First-principles data

- HfTi$_3$C$_4$ (C2/m): TPSS density of states within about 0.2 eV of the Fermi level 0.145 states/eV per atom
- Hf2CN (P4/mmm): LDA volume 11.6 Å³ per atom
- Pb$_3$Hf$_2$SnO$_9$ (Pm): r²SCAN energy of formation -2.45 eV per atom
- MgCdTe$_2$ (R3m): GGA-PBEsol hole mass (harmonic mean over directions) 0.256 m_e